Simulation summary

crystal, case, method, remark, molybdenum 3d5/2 electron binding energy below the Fermi level after calibration against a single experimental peak [eV], Mo 3d5/2 CLS relative to the substrate component [eV]
bare Mo(110), "surface Mo atom (bonded to 10 Mo, and to Cl of the adsorbate; level with the adsorbate-free surface's top heavy atom; one of 6 alike) beside reacted Cl2 (split into 2 × Cl (on Mo)), coverage 0.89 per nm²", PBEsol ΔSCF on r²SCAN+rVV10 geometries, other products may be lower, 227.73, -0.16